DFT results

## rhombohedral MoLa6O12 (space group R-3)
PBEsol results
remark: doubtful
hole effective mass (harmonic mean over directions): 2.745 mₑ

## tetragonal Y2O2Te (yttrium oxytelluride) (space group I4/mmm), -1% biaxial strain in the (110) plane
rSCAN results
hole effective mass (harmonic mean over directions): 0.428 mₑ
energy relative to the unstrained structure: 2.305 meV per atom
direction-averaged in-plane stress σ_ip (positive for tension): -1.861 GPa

## tetragonal Ga5P2AsSb2 (space group I-4m2), -2% biaxial strain in the (001) plane
PBEsol results
remark: doubtful: the gap is so narrow that the bands may be inverted
hole effective mass (harmonic mean over directions): 0.080 mₑ

## triclinic C4H10Br2CuN10 (space group P-1), at 2 GPa
r²SCAN+rVV10 results
remark: doubtful
hole effective mass (harmonic mean over directions): 2.692 mₑ